Tantalum at the zirconium position next to an oxygen vacancy (Ta(Zr)–V(O)) in monoclinic ZrO2 (defect charge -1, O site with CN = 4, host d(O–Zr) = 2.15–2.27 Å) was studied in DFT (r2SCAN) (remark: such values missed their lab check, which had only other elements), where its initial-state chemical shift of the zirconium 3d binding energy for one atom 4.9 Å from the centre of the defect, referenced to the perfect lattice equals -0.28 eV.